First-principles data

ZnIn2SnN4 (Pm) | GGA-PBEsol | volume: 14.5 Å³ per atom
CrHfF6 (I4/mmm), at 3 GPa | GGA-PBEsol | volume: 16.3 Å³ per atom
NiAgPd2In2 (P3m1) | r2SCAN meta-GGA | volume: 16.2 Å³ per atom
Ga6AlAsSb6 (R3m), -2% (0001) biaxial strain | PET-OMAD-S (machine-learned potential) | volume: 27.0 Å³ per atom
Ta2CrFe (Fm-3m) | GGA-PBEsol | volume: 14.0 Å³ per atom
Mg4CuGa (I422), at a pressure of 8 GPa | WC | volume: 16.9 Å³ per atom
SnPbGe2 (Pmn2_1) | SevenNet-0 (machine-learned potential) | volume: 31.9 Å³ per atom
Zr2TaSb (P4/mmm) | rSCAN | volume: 21.0 Å³ per atom